DFT results

Bi<sub>3</sub>SbO<sub>2</sub>Se<sub>4</sub> (space group Cm, #8) was studied in GGA-PBEsol (remark: doubtful: the cell and its end members may not have kept one structure), where its mixing enthalpy with respect to Cmc21 Bi<sub>2</sub>OSe<sub>2</sub> and Cmc21 Sb<sub>2</sub>OSe<sub>2</sub> equals -8.950 meV atom⁻¹.

BiSbOSe<sub>2</sub> (space group Cmc2<sub>1</sub>, #36) was studied in r²SCAN0+SOC (remark: doubtful: it includes the strain energy of another functional's geometry), where its mixing enthalpy with respect to Cmc21 Bi<sub>2</sub>OSe<sub>2</sub> and Cmc21 Sb<sub>2</sub>OSe<sub>2</sub> equals 17.85 meV atom⁻¹.